Calculated properties

## TlSbTeO6 (P312, No. 149)
r²SCAN results
formation enthalpy: -1.23 eV/atom

## Sr3Mg2As4 (C2/m, No. 12)
r²SCAN results
formation enthalpy: -1.18 eV/atom

## Ba3Sr3Sn2PbGe3 (C2, No. 5)
AM05 results
remark: doubtful: it includes the strain energy of another functional's geometry
formation enthalpy: -0.69 eV/atom

## Ti2ZnAl3 (Cmmm, No. 65)
r²SCAN results
unit-cell parameter a: 3.861 angstrom
unit-cell edge length b: 12.04 angstrom
unit-cell parameter c: 3.993 angstrom
density ρ: 4.330 g/cc
mean NN distance: 2.733 angstrom
minimum nearest-neighbour distance: 2.720 angstrom

## SrZnSbF (P4/nmm, No. 129), neutral Zn_i, calculated in a cell of 32 atoms
r²SCAN results
calculated gap between the highest occupied and lowest unoccupied levels: 0.000 eV

## UPS (P4/nmm), (100) surface, 9.3 Å film
HISS results
remark: doubtful: this k-mesh is coarse for a metal
work function Φ: 3.51 eV

## (010) iron(II) niobate surface (C2/m, No. 12), 7.5 Å slab
r²SCAN results
surface energy σ: 0.88 J/m²

## (001) wolframite-type gallium niobate surface, 9.9 Å slab
r²SCAN results
surface energy σ: 1.41 J/m²

## 24R-silicon carbide (R3m, No. 160), W_Si (site 4 of 8), doped with 12.5% tungsten
r²SCAN results
remark: doubtful
total spin magnetic moment of the cell: 0.321 Bohr magnetons
maximum local spin moment: 0.124 Bohr magnetons

## Co4NiVS8 (R3m, No. 160), neutral Vac_S (next to 4 Co), calculated in a cell of 28 atoms
PBEsol results
DOS near E_F (about ±0.4 eV): 0.516 states/eV per atom
spin polarization near E_F: -23.96 %
total spin magnetic moment of the cell: 3.889 Bohr magnetons
maximum local spin moment: 1.544 Bohr magnetons

## LaAg5 (P6/mmm), Cu substituting for Ag (6-fold site), 1 in 30
PBEsol results
DOS near E_F (about ±0.4 eV): 0.616 states/eV per atom

## Pd3CuZn (Cmcm, No. 63)
rVV10 results
remark: doubtful
DOS near E_F (about ±0.2 eV): 0.440 states/eV per atom

## Mg5Y (R32, No. 155)
HSE06 results
remark: doubtful: it includes the strain energy of another functional's geometry
formation enthalpy: 0.01 eV/atom

## TaWMo4RuIr (Pmm2, No. 25)
LDA results
formation enthalpy: -0.08 eV/atom

## HfNi6Sb (P4/mmm)
PBEsol results
atomic volume: 12.4 Å³ per atom

## Al5P2As2Sb (R3m)
r²SCAN results
directional harmonic mean hole mass ⟨1/m_h*⟩⁻¹: 0.295 m0